Crystal; Symmetry; Case; Functional; Remark; Result
ZrSi₂; Cmcm, no. 63; isolated 0.55 nm thick (001) slab, 3-layer slab; PBEsol on rescaled r2SCAN geometries; not checked against measurements; "excess energy with respect to bulk at 0 K 0.693 eV per atom; excess energy normalized by the nominal surface area at 0 K 1.85 J m⁻²"
am-Ga₂O₃; -; "O atom (neighbours Ga at 1.82 Å (which has 4 O), Ga at 1.85 Å (3 O), Ga at 2.18 Å (5 O); 2.17 Å from the defect) at an O vacancy with one H 3.4 Å away (charge 0; as H on metal; the missing O was bonded to 3 Ga; the metals nearest to the vacant site are Ga at 2.2 Å, Ga at 2.4 Å, Ga at 2.6 Å, Ga at 3.1 Å and Ga at 3.3 Å)"; LAK on r2SCAN geometries; "not checked against measurements; a learned potential made the glass; this form is never the stable one in HSE06"; "¹⁷O a_iso -49.4 MHz; ¹⁷O HFC tensor principal value of least magnitude -38.4 MHz; ¹⁷O HFC tensor principal value of intermediate magnitude -39.5 MHz; oxygen-17 principal hyperfine parameter A of largest magnitude -70.2 MHz"
HfO₂ on InGaZnO₄ (both amorphous); -; "O vacancy with added F (charge +1; 0.9 Å into the amorphous InGaZnO4 from the interface; nearest its centre are F at 0.0 Å, In at 2.1 Å and Zn at 2.1 Å) in a stack"; PBEsol on HSE06 geometries; "atoms' shifts narrowly missed their lab check; one small model of the interface; includes a wider rearrangement of the stack"; "defect-induced initial-state O 1s binding-energy shift for one atom 3.6 Å from the defect center (3rd highest value among 3 site types at that distance) -0.38 eV; defect-induced chemical shift of the oxygen 1s binding energy (initial state, one atom, 2nd highest value among 3 environments at 3.6 Å from the defect centre) -0.07 eV; initial-state O 1s binding-energy shift caused by the defect (mean over 2 atoms 3.6 Å from the defect's centre, the highest in value of 3 sorts there) 0.07 eV"
Pb-doped InGaZnO₄ (R3m, 25% of In sites substituted, 3.1×10²¹ cm⁻³); -; gallium and zinc occupying different crystal layers, neutral dopant superlattice, r2SCAN cell parameters of the undoped host, SOC excluded; LAK on r2SCAN geometries; "not checked against measurements; its carriers are neither clearly free nor bound"; "calculated average position of the spin-majority impurity-derived gap band with respect to the valence band top 1.66 eV; calculated onset of the in-gap majority-spin impurity band (VBM set to zero) 0.77 eV; calculated top of the majority-spin in-gap impurity band relative to the VBM 1.94 eV; electron filling of the in-gap majority-spin dopant band 82 %; Pb site-projected character of the majority-spin impurity band (IB) within the bandgap 36 %; fraction of the majority-spin in-gap impurity band localized on the nearest neighbors of Pb 53 %"
gas-phase addition of SiH₂Cl₂ onto Nb((CH₃)₃CN)(N(CH₃)₂)3, yielding the adduct Nb(SiH₂ClNC(CH₃)₃)(N(CH₃)₂)3Cl; -; -; transition-state theory with Eckart tunneling on ωB97M-V//ωB97X-D3(BJ); "not checked against measurements; a far lower saddle may exist; overstated, as the saddle lies below the reactants; may be far slower at low pressure"; "base-10 logarithm of the limiting high-pressure rate constant k_∞ in cm³ molecule⁻¹ s⁻¹ at 100 °C -15.9; base-10 logarithm of the limiting high-pressure rate constant k_∞ in cm³ molecule⁻¹ s⁻¹ at 200 °C -15.9; base-10 logarithm of the limiting high-pressure rate constant k_∞ in cm³ molecule⁻¹ s⁻¹ at 300 °C -15.9; base-10 logarithm of the limiting high-pressure rate constant k_∞ in cm³ molecule⁻¹ s⁻¹ at 400 °C -15.9"
Ti at the coincidence interface of Ir(111) with Ti(0001); -; one impurity atom per 1.02 nm², near-coincidence match of 16:13 surface cells, in-plane rotation 13.9°, misfit accommodated by straining the titanium 2.7% and 2.7%; DFT-r2SCAN; "not checked against measurements; an idealized interface, with no sites tried inside the Ti; the interface's composition is only metastable"; segregation energy at the most stable site, relative to a substitutional site in bulk Ir (negative = favorable segregation) 0.20 eV
Si–O bond-breaking step in the wet etching of SiO₂ (modeled by the Si(OSiH₃)(OH)₂-OH cluster) by aqueous HF with H₃PO₄; -; microsolvated by 3 additional H2O, c(preassociated etchant) = 1 mol/L, associative path; LC-ωPBE-D3(BJ)/SMD//B3LYP-D4; this method missed its lab check; ΔG(separated reactants → product complex) at 25 °C 8.6 kJ mol⁻¹
second transition state in the aqueous cleavage of the Si-N bond of Si(NH2)(OH)2-NH2 (a cluster model of silicon nitride) by two HF; -; "3 further explicit waters, etchant at 1 mol/L, its parts already together, associative path; at this point: 2 H transfers"; B3LYP-D4/C-PCM; -; "Si–N(leaving group) distance 1.967 Å; magnitude of the imaginary wavenumber 848 cm⁻¹"
the aqueous cleavage of the Si-N bond of Si(OH)3-NH2 (a cluster model of silicon nitride) by HF; -; 6 further explicit waters, etchant at 1 mol/L, associative path; ωB97M-V/SMD//B3LYP-D4; "this method missed its lab check; the change with temperature is unreliable; ωB97M-V's Si-N barriers are far below those from measured etch rates"; "Gibbs energy of activation at 80 °C taken as the largest increase from the reactants or any preceding minimum 30.4 kJ mol⁻¹; lg(k/s⁻¹) per bond from Eyring theory at 80 °C and c(etchant) = 1 mol/L 8.4"
O interstitial near the SiO₂/4H-SiC(1-100) interface; -; 0.0 Å into the 4H-SiC from interface 2, bonded to 2 Si at charge +1, bonded to 2 Si at charge -2; DFT-HSE06; "one site in one model; its rebonding leaves an atom further out short of a bond; its depth differs with its charge"; "total spin magnetic moment (q = -1) 1 μB; minimum bond length at the O atom (O–Si bond), charge state -1 1.620 Å; intrinsic atomic orbital (IAO) partial charge of O in charge state -1 -0.90 e; peak single-atom spin from Hirshfeld population analysis, on C, in the -1 charge state 0.50 μB"
HCOOH adsorbed on Ru(10-15) precovered with 1.2 dmbd per nm²; -; 1.69 nm² cell, dmbd: 2,3-dimethylbutadiene; r2SCAN+rVV10//rev-vdW-DF2; "the same calculation in rev-vdW-DF2 missed its lab check on clean surfaces; an adsorbed state may be short-lived"; adsorption energy E_ads (negative = bound) -1.60 eV
C interstitial near the Al₂O₃/4H-SiC(0001) interface; -; 2.8 Å into the amorphous Al2O3 from interface 1, the Si face, (0001), of 4H-SiC against Al2O3, bonded to 1 Al + 2 O at charge +2, bonded to 2 Al + 1 H + 1 O at charge -2; DFT-HSE06; "one site in one model; a metastable level; its rebonding leaves an atom further out short of a bond; the defect moves or rebonds away from this site; this method missed its lab check"; "thermodynamic transition level ε(+1/0) relative to the 4H-SiC valence band maximum 0.95 eV; E_CBM − ε(+1/0) in 4H-SiC 2.18 eV; (+1/0) charge transition level above the a-Al₂O₃ VBM 2.83 eV; thermodynamic transition level (+1/0), energy below the conduction band minimum of amorphous Al₂O₃ 2.61 eV"
bare Mo(110) slab; -; "surface Mo atom (bonded to 10 Mo, and to C of the adsorbate; 0.1 Å above the adsorbate-free surface's top heavy atom; one of 2 alike) beside intact adsorbed C2H2, areal coverage of 0.89 per square nanometer"; r2SCAN+rVV10; -; "min. Mo-Mo bond distance 2.69 Å; max. Mo-Mo bond distance 3.14 Å; Mo(surface)-C(adsorbate) bond distance 2.15 Å"
HfZrO₄; Pc, no. 7; substitutional rhodium impurity at the hafnium site (Rh_Hf), polar orthorhombic phase, Hf and Zr in alternate (001) planes, charge -2, spin 1/2, about C1 symmetry, nucleus: O with 2 Zr at 2.05 to 2.17 Å and 1 Hf at 2.09 Å, 2.64 Å from the atom with the most spin; r2SCAN on HSE06 geometries; the sign means little, as η is near 1; ¹⁷O quadrupole coupling constant 1.42 MHz
alpha-Al2O3; R-3c; W on Al's site, net spin 0 μB at charge +3 and 1 μB at charge +2; DFT-r2SCAN; "a lower state was found; such barriers missed their lab check, and real ones can be far lower"; "classical barrier for hole capture at charge state +2 (configuration-coordinate diagram) 0.07 eV; Marcus hole-capture barrier, q = +2 0.06 eV"
the gas-phase dissociation SeCl(NiPr2)⁻ (in loosely held pieces) → Se(NiPr2) + Cl⁻; -; -; ωB97M-V//ωB97X-D3(BJ); not checked against measurements; dissociation energy D_0 0.74 eV